BiAlSr₂O₆ (I4/m, No. 87) by hybrid DFT (HSE06) -> formation energy -2.27 eV/atom
MnFe3Ni6 (P21/m) by hybrid DFT (HSE06) (remark: doubtful: it includes the strain energy of another functional's geometry) -> formation energy -0.20 eV/atom
Ta7NbN8 (P-6m2) by DFT (r2SCAN) -> formation energy -1.25 eV/atom
GaAlIn₂Sc₈ (Imm2, No. 44) by r2SCAN+SOC (remark: doubtful: it includes the strain energy of another functional's geometry) -> formation energy -0.47 eV/atom
Nb₂TiSnS₈ (C2, No. 5) by DFT (LDA) (remark: doubtful: it includes the strain energy of another functional's geometry) -> formation energy -0.99 eV/atom
Ti2CrCo (Fm-3m) by vdW-DF-C09 (remark: doubtful: it includes the strain energy of another functional's geometry) -> formation energy -0.23 eV/atom
Au₅YLa₄ (P4/mmm, No. 123) by WC (remark: doubtful: it includes the strain energy of another functional's geometry) -> formation energy -0.75 eV/atom
Pd₃V₄ (P6/mmm, No. 191) by RPA@r2SCAN -> formation energy -0.06 eV/atom
PdRu₂Hf₃ (P4/mmm, No. 123) by r2SCAN+SOC (remark: doubtful: it includes the strain energy of another functional's geometry) -> formation energy -0.77 eV/atom
ZrMoTe4 (Cm) by rVV10 -> formation energy -0.39 eV/atom
NbNiSn (F-43m) by optB86b-vdW (remark: doubtful: it includes the strain energy of another functional's geometry) -> formation energy -0.18 eV/atom
ZnAgCuBr₄ (P222, No. 16) by BLYP -> formation energy -0.78 eV/atom
Cu₃Ag₂ (I4/mmm, No. 139) by PET-OMAD-S (machine-learned potential) -> formation energy 0.06 eV/atom
Sc5TiAs6 (C2/m) by hybrid DFT (HSE06) (remark: doubtful: it includes the strain energy of another functional's geometry) -> formation energy -1.49 eV/atom
Al₃GaInP₅ (Imm2, No. 44) by PET-MAD-S 1.6 (machine-learned potential) -> formation energy -0.61 eV/atom
TiVRuSn (F-43m) by DFT (r2SCAN) -> formation energy -0.50 eV/atom
Rh₂La₂MgLiSi₄ (C222, No. 21) by MS-PBEl -> formation energy -0.68 eV/atom
RhOsBa₂O₆ (R3̄, No. 148) by MACE-MPA-0 (machine-learned potential) -> formation energy -1.79 eV/atom
Zr2TaSeS4Te (Cm) by HSE06+D3(BJ) -> formation energy -1.42 eV/atom
MoW3ReS9Te (Cm) by DFT (r2SCAN) (remark: doubtful: it includes the strain energy of another functional's geometry) -> formation energy -0.73 eV/atom
CoCaNaH₆ (F4̄3m, No. 216) by hybrid DFT (HSE06) -> formation energy -0.47 eV/atom
RhPtNiAl3 (P4mm) by SevenNet-0 (machine-learned potential) -> formation energy -0.92 eV/atom
PdBaP (I4₁md, No. 109) by r2SCAN+SOC (remark: doubtful: it includes the strain energy of another functional's geometry) -> formation energy -1.03 eV/atom
Ga₂In₂Ba (I4/mmm, No. 139) by r2SCAN+D3(BJ) (remark: doubtful: it includes the strain energy of another functional's geometry) -> formation energy -0.52 eV/atom
Sn₇Ru₅ (I4mm, No. 107) by DFT (LDA) (remark: doubtful: it includes the strain energy of another functional's geometry) -> formation energy -0.06 eV/atom
Al₂GaInP₂SbAs (Cm, No. 8) by PET-OMat-S+D3(BJ) (machine-learned potential) -> formation energy -0.23 eV/atom
AlCuCoTa (F4̄3m, No. 216) by DFT (PBEsol) -> formation energy -0.30 eV/atom
CdMg₂O₃ (Cc, No. 9) by MACE-MPA-0 (machine-learned potential) -> formation energy -2.20 eV/atom
Ag₂TeI₄ (I4/m, No. 87) by PET-MAD-S 1.6 (machine-learned potential) -> formation energy -0.35 eV/atom
Re₆Cs₄Se₁₃ (C2/c, No. 15) by DFT (LDA) (remark: doubtful: it includes the strain energy of another functional's geometry) -> formation energy -0.68 eV/atom
TiHf₆N₇ (R3̄m, No. 166) by r2SCAN-L (remark: doubtful: it includes the strain energy of another functional's geometry) -> formation energy -1.86 eV/atom
GaAlIrZr (Cmc2₁, No. 36) by DFT (r2SCAN) -> formation energy -0.85 eV/atom